hybrid DFT (HSE06) predicts that a substitutional Hf impurity at the Y site paired with a native O interstitial in C-type yttrium oxide (charge 0, spin 1/2, on the Y site with 6 O at a mean 2.28 Å, about C1 symmetry, nucleus: Y with 7 O at 2.23 to 2.52 Å, 2.52 Å from the atom with the most spin) (remark: this charge is never the stable one; the isotropic part lacks core polarization) has a ⁸⁹Y HFC principal value (smallest in magnitude) of 0.88 MHz, a ⁸⁹Y HFC principal value (middle in magnitude) of 0.92 MHz and an yttrium-89 principal hyperfine coupling of greatest magnitude of -3.35 MHz.